tantalum carbide (TaC) in Fm-3m, No. 225, free-standing (100) slab, 2.9 nm thick,, 13 atomic layers, 300 K, current along [011]
functional: RPBE on rescaled r²SCAN geometries
remark: not checked against measurements
ballistic conductance per width: 38.1 G₀/nm
ballistic conductance per cross-sectional area: 1.01 ×10¹⁵ S/m²
ratio to the bulk's ballistic conductance per area: 0.955
ratio to the bulk's conductivity (at the same constant relaxation time): 0.885

anatase TiO2 in I41/amd, Co on Ti's site, charge +1, spin 1, about Cs symmetry, nucleus: Co with 6 O at 1.77 to 1.94 Å, part of the defect and with the most spin
functional: PBEsol on HSE06 geometries
remark: transition-metal guests' couplings missed their lab check; a lower, rearranged state exists; another electronic state than HSE06's; the orbital term is left out, and may be large
isotropic ⁵⁹Co hyperfine coupling a: -87.7 MHz
axial ⁵⁹Co hyperfine coupling b (A∥ = a + 2b): -40.0 MHz

acetylacetone (enol) adsorbed on GaN(10-10), with one NH2 on each top Ga and one H on each top N, coverage 1.01 per nm², intact
functional: r²SCAN+rVV10
remark: not checked against measurements; at best metastable, as a reacted form is lower in r2SCAN+rVV10
adsorption energy (negative if bound): -0.60 eV

Al_Zr at the 180° domain wall on (100) in polar orthorhombic ZrO$_{2}$ (space group Pca2_1), with the tetragonal pattern kept and the polar layers in register, charge -1, defect at (0, 0, 0) of the non-polar parent's cell, one defect per 51 Å² of wall, wall moving with oxygen staying in its cation tetrahedron
functional: LDA on r²SCAN+rVV10 geometries
remark: not checked against measurements; depends on the cell's width
barrier for the same area of wall without the defect: 0.186 eV

reaction CNH2* → NH2* + C* on Sc/Si-terminated ScSi(010) (axes c < a < b)
functional: rev-vdW-DF2
remark: not checked against measurements
reaction energy (each species adsorbed separately): -0.86 eV

1H-MoS$_{2}$ monolayer (free-standing) with one upper-face S replaced by O, plus one B atom
functional: RPBE-D3(0) on r²SCAN+rVV10 geometries
remark: r2SCAN+rVV10 missed the one such barrier measured; bonds of the sheet break open; partly strain, at r2SCAN+rVV10's lattice constant
energy relative to the free atom (at the transition state for passing through): -1.48 eV
energy relative to an adatom on the pristine sheet (at the transition state for passing through): 1.28 eV

SiH$_{2}$CH$_{3}$ on CO-covered, Si-terminated NiSi$_{2}$(111) (CO coverage 7.8 nm⁻²), 1.15 nm² cell
functional: rev-vdW-DF2
remark: the surface itself rearranges; the layer rearranges into a lower form than its reference; an adsorbed state may be short-lived; the layer has a lower arrangement that the search missed; the layer is metastable
net Bader charge on the adsorbate: 0.24 e
work function change on adsorption: -0.25 eV
highest harmonic wavenumber of the adsorbate: 3056 cm-1

amorphous InGaZnO4 of low density (5.53 g/cm³), Zn atom (neighbours O at 1.91, 1.96, 1.98 and 2.18 Å; nearest metal Ga at 2.78 Å; 3.26 Å from the defect) at an O vacancy (charge +2; the missing O was bonded to 1 In, 1 Ga and 2 Zn; nearest metals Zn at 1.5 Å, Ga at 2.3 Å, In at 2.4 Å, Ga at 3.2 Å and Zn at 3.3 Å)
functional: HSE06 on r²SCAN geometries
remark: such values missed their lab check; a learned potential made the glass
quadrupole coupling C_Q of ⁶⁷Zn: 25.9 MHz
field-gradient asymmetry η: 0.24

a-Si$_{3}$N$_{4}$ (NH$_{2}$ areal density = 4.3 nm⁻², NH areal density = 4.3 nm⁻²), etch step (*N)Si(OH)3 + H2O(g) + H2O(g) → *NH + H2O(g) + Si(OH)4(g) (H2O breaking the last Si-N back bond, with a second H2O as the proton's relay; once the site has reacted with 2 H2O), at the Si that starts bonded to O at 1.62, O at 1.64, O at 1.64 and N at 1.75 Å, whose 1.75 Å bond breaks, 1.16 nm² cell
functional: rev-vdW-DF2//r²SCAN+rVV10
remark: not checked against measurements; its edge-sharing tetrahedra may be unusually reactive; one patch of a glass that a learned potential made; one site of one small amorphous model; the surface is metastable, as it has a lower form
reaction energy (from the separated reactants to the separated products): 0.07 eV
reaction energy (from the separated reactants to the adsorbed products, before desorption): -1.57 eV
desorption energy of both gaseous products: 1.64 eV

otherwise H-covered diamond(001)-2×1, reaction SiH2(g) → SiH2* (addition to dangling bonds; one Si atom bonds to the bare site) at a bare C atom, a neighbouring C bears H, 1.01 nm² cell
functional: HSE06-D3(BJ)//r²SCAN+rVV10
remark: not checked against measurements; a structure isn't fully relaxed
reaction energy (from the separated reactants to the product): -3.14 eV

cubic gallium antimonide, Si$_\text{Sb}$ defect, in its lowest form at each charge
functional: DD-r²SCAN
remark: not checked against measurements
relaxation volume (charge -1, Fermi level at the valence band top): -16.4 Å³
relaxation volume (charge -1, Fermi level at the conduction band bottom): -39.7 Å³
slope of the formation energy with tensile biaxial strain in the (001) plane (charge -1, Fermi level at the valence band top): 65 meV/%
slope of the formation energy with tensile strain under uniaxial stress along [110] (charge -1, Fermi level at the valence band top): 32 meV/%

hydrogen-terminated silicon (100)-(2×1) with one hydrogen atom at each end of every dimer, band of the antisymmetric C-H stretch of CH3 bonded to N (mixed with the antisymmetric C-H stretch of CH3 bonded to C; the higher in wavenumber of 2 such; 2 modes per cell) at the reacting site after the step Si-H* + Mo(NtBu)2(NMe2)2 → Si-Mo(NtBu)2(NMe2)* + HNMe2, 1.2 nm² cell
functional: r²SCAN+rVV10
remark: not checked against measurements; the product may have lower forms
infrared intensity (per cell, field normal to the surface): 2.6 km/mol

silicon carbide (SiC) in F-43m, No. 216, Sn_Si at the C-core Lomer edge dislocation, Burgers vector 1/2⟨110⟩, line along ⟨110⟩, glide plane (001), core structure: 5/7 ring, one defect per 12.3 Å of line
functional: HSE06 on r²SCAN geometries
remark: the same calculation in r2SCAN missed its lab check in Si; the crystal between the cell's cores is strongly sheared
binding energy to the dislocation (positive if they attract, charge 0): 1.96 eV

decomposition of surface-bound Mo(PF$_{3}$) to Mo* and PF$_{3}$* on Si-terminated Mo$_{5}$Si$_{3}$ (110)
functional: harmonic transition-state theory on optB88-vdW//rev-vdW-DF2
remark: the same calculation in rev-vdW-DF2 missed its lab check on barriers; a ligand is bound by another atom than usual
log10 of the forward rate constant in s⁻¹ (200 °C): 0.8
log10 of the forward rate constant in s⁻¹ (300 °C): 2.9
log10 of the forward rate constant in s⁻¹ (400 °C): 4.4

amorphous ternary oxide containing gallium and zinc in a mole ratio of 1 to 5, Zn atom (bonded to 3 O; to 4 O without the defect; 2.11 Å from the defect) at an O vacancy (charge 0; the missing O was bonded to 2 Ga and 1 Zn; nearest metals Ga at 1.5 Å, Ga at 1.5 Å, Zn at 2.1 Å, Zn at 3.0 Å and Zn at 3.4 Å)
functional: LAK on r²SCAN geometries
remark: such values missed their lab check; a learned potential made the glass
quadrupole coupling C_Q of ⁶⁷Zn: 40.5 MHz

monoclinic ZrO2 in P21/c, vanadium (V, which isn't a vacancy) on Zr's site, net spin 1 μB at charge 0 and 2 μB at charge -1
functional: DD-r²SCAN
remark: such values missed their lab check
vertical emission energy if radiative (electron capture at charge 0): 1.83 eV
vertical photoionization energy (electron release from charge -1): 4.48 eV

monoclinic HfO2 in P21/c, Os on Hf's site, charge +3, spin 1/2, about C1 symmetry, nucleus: O with 1 Os at 1.83 Å and 2 Hf at 2.27 to 2.28 Å, 1.83 Å from the atom with the most spin
functional: HSE
principal ¹⁷O hyperfine value (smallest in size): 4.94 MHz
principal ¹⁷O hyperfine value (middle in size): 23.4 MHz
principal ¹⁷O hyperfine value (largest in size): -25.8 MHz
core-polarization part of the isotropic ¹⁷O hyperfine coupling: 1.24 MHz

amorphous In-Ga oxide (In:Ga = 1:5), O atom (neighbours Ga at 1.79 Å (which has 4 O), Ga at 1.82 Å (4 O); 3.7 Å from the defect) at an O vacancy (charge +2; the missing O was bonded to 4 Ga; nearest metals Ga at 2.2 Å, Ga at 2.2 Å, Ga at 2.5 Å, Ga at 2.7 Å and Ga at 3.5 Å), 1 eV broadening, energy scale calibrated to ZnO's measured peak
functional: LAK with a full core hole on r²SCAN geometries
remark: not checked against measurements; a learned potential made the glass
peak cross-section of the O K-edge absorption (1st of 4 peaks): 1.03 Mb
peak cross-section of the O K-edge absorption (2nd of 4 peaks): 0.86 Mb
peak cross-section of the O K-edge absorption (3rd of 4 peaks): 0.35 Mb
peak cross-section of the O K-edge absorption (4th of 4 peaks): 0.35 Mb

gaseous TaCl4(acac), name: (acetylacetonato)tetrachlorotantalum
functional: binary-encounter-Bethe (BEB) theory on G0W0 levels//ωB97X-D3(BJ)
remark: not checked against measurements
total electron-impact ionization cross section at 10 eV: 0.0181 Å²
total electron-impact ionization cross section at 12 eV: 0.918 Å²
total electron-impact ionization cross section at 15 eV: 4.71 Å²
total electron-impact ionization cross section at 20 eV: 12.3 Å²
total electron-impact ionization cross section at 30 eV: 22.9 Å²
total electron-impact ionization cross section at 50 eV: 31.6 Å²

zinc-blende gallium phosphide, Si$_\text{Ga}$–N$_\text{P}$ complex, charge 0, spin 1/2, about Cs symmetry
functional: DD-PBE0 on HSE06 geometries
remark: probably depends on the cell's size
net spin on all the Ga atoms: 0.45 electrons
net spin on all the N atoms: 0.08 electrons
net spin on all the P atoms: 0.37 electrons
net spin on all the Si atoms: 0.11 electrons

Th diffusion along the Σ3(112)[1-10] symmetric tilt GB in fcc Ir
functional: r²SCAN
remark: this method missed its lab check
migration barrier of the pair of substitutional Th and a vacancy on Ir sites (along [1-10]): 2.73 eV
migration barrier of the pair of substitutional Th and a vacancy on Ir sites (along [11-1]): 3.57 eV

cubic indium phosphide in F-43m, No. 216, As$_\text{In}$ defect, charge +1, 1 unpaired electron
functional: HSE
remark: from a small supercell, whose images affect the defect strongly
on-site force constant of As (softest direction): 9.0 eV/Å²
on-site force constant of As (intermediate direction): 9.0 eV/Å²
on-site force constant of As (stiffest direction): 9.4 eV/Å²

a 2-atom Pd cluster on Rh(111), lowest form found, unreacted with the surface
functional: RPBE
remark: the same calculation in r2SCAN+rVV10 missed its lab check; this method wrongly makes the bulk metal magnetic
energy per atom relative to the bulk metal: 0.31 eV

AlTi$_{2}$C in P6$_{3}$/mmc, No. 194, Ni$_\text{Ti}$ defect
functional: r²SCAN
Bader charge of Ni: 0.01 e
magnetic moment of Ni: 0 μB
relaxation volume: -6.5 Å³
shortest Ni-C distance: 2.08 Å

amorphous In-Ga oxide (In:Ga = 2:1), O atom (bonded to 3 In and 1 Ga; 2.57 Å from the defect) at an O vacancy holding one H (charge +1; as H on metal; the missing O was bonded to 2 In and 2 Ga; nearest metals Ga at 2.0 Å, In at 2.0 Å, In at 2.2 Å, Ga at 2.5 Å and Ga at 3.7 Å)
functional: LAK on r²SCAN geometries
remark: such values missed their lab check; a learned potential made the glass
quadrupole coupling C_Q of ¹⁷O: -1.56 MHz

bare a-Al$_{2}$O$_{3}$ surface, one impact of a neutral 15 eV Ar atom, incident along the normal, aimed at a point 0.1 Å from the highest Al atom, on a line that passes 0.10 Å from Al 0.5 Å below the top and 1.69 Å from O at the top, slab at 0 K, depths below the host's highest atom, negative above it
functional: r²SCAN molecular dynamics
remark: one trajectory, not a mean; a learned potential made the glass
depth of the projectile (at 1.3 fs): -3.39 Å
depth of the projectile (at 8.9 fs): -2.74 Å
depth of the projectile (at 16.6 fs): -2.09 Å
depth of the projectile (at 24.4 fs): -1.44 Å
depth of the projectile (at 31.7 fs): -0.97 Å
depth of the projectile (at 41 fs): -0.83 Å

pristine Cu$_{2}$O(111), Cl atom (bonded to Cu of the surface) of reacted SiMe3Cl (split into C3H9Si (on Cu and O) and Cl (on Cu)), coverage 0.81 per nm²
functional: r²SCAN ΔSCF on r²SCAN+rVV10 geometries
remark: its lab check passed, but had no case like this; another termination may be more stable; the surface is metastable, as it has a lower form; includes a rearrangement of the slab; other products may be lower
core-level Cl 2p3/2 binding energy (from the vacuum level of the adsorbate-free surface, calibrated to one measured line): 203.12 eV

clean AlSb(110) surface, reaction PH3(g) → PH2* + H* (dissociative adsorption; PH2 goes to the Al atom and H to the Sb atom) at two bonded surface atoms (bare Al and bare Sb), 1.61 nm² cell
functional: transition-state theory on RPBE//r²SCAN+rVV10
remark: r2SCAN+rVV10 missed its lab check on barriers
log10 of the rate of crossing the barrier in s⁻¹ (from the gas at 1 Torr, per free site, 400 °C): -3.3
log10 of the rate of crossing the barrier in s⁻¹ (from the gas at 1 Torr, per free site, 550 °C): -2.1
log10 of the rate of crossing the barrier in s⁻¹ (from the gas at 1 Torr, per free site, 700 °C): -1.3
log10 of the rate constant of crossing the barrier in s⁻¹ (from the adsorbed state, 400 °C): 4.3
log10 of the rate constant of crossing the barrier in s⁻¹ (from the adsorbed state, 550 °C): 5.8
log10 of the rate constant of crossing the barrier in s⁻¹ (from the adsorbed state, 700 °C): 6.9

Ge(111) with a single hydrogen atom chemisorbed on each first-layer germanium atom, etch step (*Ge)GeHCl2 + HCl(g) → *GeH + GeHCl3(g) (HCl breaking the last Ge-Ge back bond), 1.25 nm² cell
functional: r²SCAN+rVV10
remark: its k-points omit Γ, so the gap may be too wide
lowest unoccupied level of the slab (after the step, with any gaseous product gone, relative to vacuum): -3.20 eV

reaction Cu(acac)* + H* → Cu* + Hacac* on Al/Cu-terminated η2-CuAl(001) (axes b < c < a), Hacac: acetylacetone (enol), acac: acetylacetonate
functional: rev-vdW-DF2
remark: the saddle is only one stage's, and another may be higher; DFT didn't follow the whole path
Cu-O distance in the transition state (breaking bond): 2.08 Å
O-H distance in the transition state (forming bond): 1.33 Å
magnitude of the transition state's imaginary frequency (rigid slab): 1047 cm-1
net Bader charge on the adsorbate in the transition state: -2.07 e
zero-point correction to the forward barrier: -0.05 eV

amorphous In-Ga-Zn oxide (In:Ga:Zn = 2:1:1), Zn atom (bonded to 4 O; to 5 O without the defect; 3.05 Å from the defect) at an O vacancy (charge +2; the missing O was bonded to 1 In, 2 Ga and 1 Zn; nearest metals Ga at 2.1 Å, Ga at 2.3 Å, In at 2.7 Å, Ga at 3.0 Å and Zn at 3.0 Å)
functional: HSE06 on r²SCAN geometries
remark: such values missed their lab check; a learned potential made the glass; includes a lasting rearrangement of the glass
quadrupole coupling C_Q of ⁶⁷Zn: 29.0 MHz

a C vacancy near the interface of nitrided SiO2 on the polar faces of 4H-SiC, 6.4 Å into the 4H-SiC from interface 1, the Si face, (0001), of 4H-SiC against nitrided SiO2, at a site bonded to 4 Si
functional: HSE
remark: one site in one model
net spin moment (charge state +2): 0.00 μB
shortest distance across the vacancy, Si-Si (charge state +2): 3.20 Å